Simulation summary

With r2SCAN meta-GGA, we obtain for a F4HgNa2(0 0 1) slab (C2/m, No. 12) (d_slab = 10.2 Å) a γ_surf of 0.29 J/m².

Calculations on the (010) surface of orthorhombic-I ZrO2 (Pbca) (15.1 Å film) with SevenNet-0 (machine-learned potential) yield a γ_surf of 1.38 J/m². When ZrO2 (amorphous) is measured, the mean surface energy is 0.7 J/m² (surface enthalpy, derived from experimental data).

Calculations on a Ga4Sr3(0 1 0) slab (Immm, No. 71) (d_slab = 9.4 Å) with HSE06 hybrid DFT (remark: doubtful: it includes the strain energy of another functional's geometry) yield a γ_surf of 0.77 J/m².

With DFT (PBEsol), we obtain for a GeTe2Y3(0 1 0) slab (C2/m, No. 12) (d_slab = 6.3 Å) a γ_surf of 1.42 J/m².

Calculations on a Ge3LaPt(1 0 0) slab (P2/m, No. 10) (d_slab = 12.7 Å) with HSE06 hybrid DFT (remark: doubtful: it includes the strain energy of another functional's geometry) yield a γ_surf of 1.09 J/m².

With DFT (PBEsol), we obtain for a Bi2Hg(10-10) slab (P-3m1, No. 164) (d_slab = 11.7 Å) a γ_surf of 0.43 J/m².

Calculations on an Al4RhRu3(1 0 0) slab (I4/mmm, No. 139) (d_slab = 4.2 Å) with r2SCAN meta-GGA yield a γ_surf of 2.56 J/m².

Calculations on the (110) surface of Zr2PdAl (P4/mmm) (8.5 Å film) with HSE06 hybrid DFT (remark: doubtful: it includes the strain energy of another functional's geometry) yield a γ_surf of 1.65 J/m².

Calculations on the (100) surface of UVC2 (Pnma) (8.3 Å film) with r2SCAN meta-GGA (remark: doubtful: the cell isn't fully relaxed) yield a γ_surf of 3.06 J/m².

Calculations on an Al3AsSb2(1 0 0) slab (I-4m2, No. 119) (d_slab = 8.5 Å) with r2SCAN+rVV10 yield a γ_surf of 0.79 J/m².

Calculations on an Ag2CuSnTe4(1 0 0) slab (I-42m, No. 121) (d_slab = 9.2 Å) with HSE06 hybrid DFT (remark: doubtful: it includes the strain energy of another functional's geometry) yield a γ_surf of 0.40 J/m².

Calculations on a Hg2S4SeZn3(1 0 0) slab (I-4m2, No. 119) (d_slab = 5.9 Å) with r2SCAN+D3(BJ)-ATM+SOC (remark: doubtful: it includes the strain energy of another functional's geometry) yield a γ_surf of 0.53 J/m².

With MACE-MPA-0 (machine-learned potential), we obtain for a cubic PdSe2(0 0 1) slab (d_slab = 12.5 Å) a γ_surf of 0.19 J/m².

Calculations on a Ca5O6Sr(0 1 0) slab (C2/m, No. 12) (d_slab = 10.3 Å) with rigid-ion Morse (force field) yield a γ_surf of 1.49 J/m².

Calculations on the (010) surface of Ru3NiAl6 (Amm2) (8.6 Å film) with HSE06 hybrid DFT (remark: doubtful: it includes the strain energy of another functional's geometry) yield a γ_surf of 1.97 J/m².

With DFT (PBEsol), we obtain for the (11-20) surface of Co3NiAl3 (R3m) (5.3 Å film) a γ_surf of 1.93 J/m².

Calculations on a CdCl6Rb2Sn(10-10) slab (R-3, No. 148) (d_slab = 8.7 Å) with DFT (PBEsol) yield a γ_surf of 0.13 J/m².

With r2SCAN+SOC, we obtain for an AlRu4Ta3(1 1 0) slab (P4/mmm, No. 123) (d_slab = 4.3 Å) (remark: doubtful: it includes the strain energy of another functional's geometry) a γ_surf of 2.41 J/m².

With HSE06 hybrid DFT, we obtain for the (010) surface of CaLaCuTe3 (P21/m) (8.6 Å film) a γ_surf of 0.53 J/m².

With DFT (PBEsol), we obtain for a MoO2Sc(10-10) slab (R-3m, No. 166) (d_slab = 3.5 Å) a γ_surf of 1.55 J/m².

Calculations on the (110) surface of TaCu2Al (P4mm) (4.0 Å film) with HSE06 hybrid DFT (remark: doubtful: it includes the strain energy of another functional's geometry) yield a γ_surf of 1.84 J/m².

Calculations on an AuIn8(1 0 0) slab (I4/mmm, No. 139) (d_slab = 19.6 Å) with DFT (PBEsol) (remark: doubtful: the cells may differ in a second way, such as a distortion that only some of them made, so their differences needn't come from the stated change) yield a γ_surf of 0.48 J/m².

Calculations on a NNb2Zr(1 0 0) slab (P4/nmm, No. 129) (d_slab = 6.6 Å) with PET-MAD-S 1.6 (machine-learned potential) yield a γ_surf of 2.61 J/m².

Calculations on a MgO4Se(1 0 0) slab (I-4, No. 82) (d_slab = 10.8 Å) with DFT-LDA yield a γ_surf of 0.43 J/m².